First-principles data

Q: What does r2SCAN on r2SCAN+rVV10 geometries give for the reaction B-O + HCl → B-Cl + H-O of one molecule with one B-O bond in borosilicate glass with an atomic ratio B:Si = 4:15 (modeled as Si₃₀B₈O₇₂) (at one 1.37 Å bond picked for a low product, with the attacked B bonded to 3 O, and the leaving O to 2 B at an angle of 130° to the bond) (remark: not checked against measurements; the glass is a bond-switching model)?
A: The initial-state energy (molecule next to the bond) referenced to the free gas and the bare glass is -0.21 eV.